DFT results

1. clean Ru(0001) surface, reaction Ta(NMe2)5 → C10H29N5Ta* + H* (by C-H scission; Ta(NMe2)5 = pentakis(dimethylamido)tantalum) at a full inhibitor layer of bis(dimethylamino)dimethylsilane (bound by SiMe2(NMe2)2 → SiC6H17N2* + ½ H2; 1.9 per nm²), lateral cell area: 1.57 nm²: r2SCAN+rVV10 (remark: an unconfirmed saddle; the inhibitors move aside, over an unknown barrier) transition-state Bader charge of the reacting Ru atom -0.07 e, transition-state Bader charge of the reacting C atom 0.57 e, transition-state Bader charge of the reacting H atom -0.22 e